| formula | symmetry | case | method | remark | result | lab value |
|---|---|---|---|---|---|---|
| Mg12AuIn3 | P4/mmm | neutral Au-on-Mg antisite (site 2 of 5), 32-atom cell, from the pure elements | DFT-r2SCAN | - | formation energy -0.74 eV | - |
| monoclinic In6GaSn2 | #12 | - | DFT-r2SCAN | - | volume 25.7 Å³ per atom | - |
| TaMo | P4mm | (110) surface, 9.0 Å film | DFT-r2SCAN | - | density of states within about 0.2 eV of the Fermi level 0.814 states/eV per atom | - |
| monoclinic InAl3P3As | #8 | (010) surface, 6.0-Å-thick slab | N12-SX | - | calculated band gap 1.05 eV | - |
| tetragonal Hf2WGa2 | #127 | (100) surface, 3.4-Å-thick slab | DFT-PBEsol | - | density of states within about 0.2 eV of the Fermi level 1.130 states/eV per atom | - |
| Sn2TeSe6 | - | neutral Se-on-Sn antisite (Se_Sn) in a sheet, 27-atom supercell | DFT-HSE06 | doubtful | electron affinity 4.76 eV | - |
| CoCu2Al3 | P3m1 | (11-20) surface, 8.2 Å film | DFT (LDA) | - | work function 4.37 eV | - |
| HfPt2S3Se3 | Cm | sheet, 2 layers | MACE-MPA-0+D3(BJ) (machine-learned potential) | - | cleavage energy 0.59 J/m² | - |
| tetragonal AgCuZn2 | #119 | neutral Zn vacancy (V_Zn) (site 2 of 2), 36-atom supercell, elemental reference states | DFT-PBEsol | - | formation energy 0.72 eV | - |
| tetragonal FeCoHfSi2 | #119 | (100) surface, 7.5-Å-thick slab | BLYP | doubtful: it includes the strain energy of another functional's geometry | surface energy 2.07 J/m² | - |
| tetragonal Li2O | #136 | substitutional P impurity at the O site (P_O), 1 of 8 replaced | AK13 | - | calculated widest gap near the Fermi level 2.714 eV; calculated gap between filled and empty levels 0.967 eV | undoped Li2O (Fm-3m): band gap = 8.0 eV (single crystal) |
| chalcopyrite AgGaSe2 | #122 | - | DFT-HSE06 | - | bulk modulus 55 GPa | bulk modulus = 54.8 GPa (chalcopyrite) |